Computed values

crystal & symmetry & method & remark & result \\
\hline
AgTe & C2/m, no. 12 & r2SCAN+rVV10 & - & elastic constant (C44) 4.4 GPa; elastic constant (C55) 17.8 GPa; elastic constant (C66) 10.4 GPa; elastic constant (C15) -6.0 GPa; elastic constant (C25) 1.1 GPa; elastic constant (C35) 0.6 GPa \\
Mn8Ge & Fmmm & r²SCAN & - & elastic constant (C11) 157 GPa; elastic constant (C12) 78.6 GPa; elastic constant (C13) 10.9 GPa; elastic constant (C22) 87.5 GPa; elastic constant (C23) 77.0 GPa; elastic constant (C33) 151 GPa \\
ScMgCuTe3 & P21/m, no. 11 & r2SCAN+rVV10 & elastically unstable & elastic constant (C46) 7.6 GPa \\
Zn6ScY2 & P6/mmm, no. 191 & r²SCAN & - & elastic constant (C11) 171 GPa; elastic constant (C12) 43.2 GPa; elastic constant (C13) 46.8 GPa; elastic constant (C33) 100 GPa; elastic constant (C44) 47.1 GPa \\
KSbP2S6 & P21, no. 4 & r²SCAN & - & elastic constant (C11) 29.3 GPa; elastic constant (C12) 9.7 GPa; elastic constant (C13) 11.2 GPa; elastic constant (C22) 18.9 GPa; elastic constant (C23) 11.3 GPa; elastic constant (C33) 24.0 GPa \\
Cu2In2Se3S & C2 & r²SCAN & - & elastic constant (C44) 33.9 GPa; elastic constant (C55) 22.0 GPa; elastic constant (C66) 35.4 GPa; elastic constant (C15) -9.1 GPa; elastic constant (C25) 0.2 GPa; elastic constant (C35) 10.3 GPa \\
MnMgP4O12 & C2/c, no. 15 & r2SCAN+U & - & elastic constant (C46) -6.5 GPa \\
Re3Se4Cl & P-1, no. 2 & r2SCAN+rVV10 & - & elastic constant (C44) 18.4 GPa; elastic constant (C55) 11.5 GPa; elastic constant (C66) 22.1 GPa; elastic constant (C14) -1.3 GPa; elastic constant (C15) 1.5 GPa; elastic constant (C16) 3.5 GPa \\